Q: What does RPBE give for the (110) surface of tetragonal InTe (space group I4/mcm) (remark: relaxed again to a volume 9% larger than its try's)?
A: The energy of sulfur adsorption with the revised Perdew–Burke–Ernzerhof (RPBE) functional is 0.50 eV.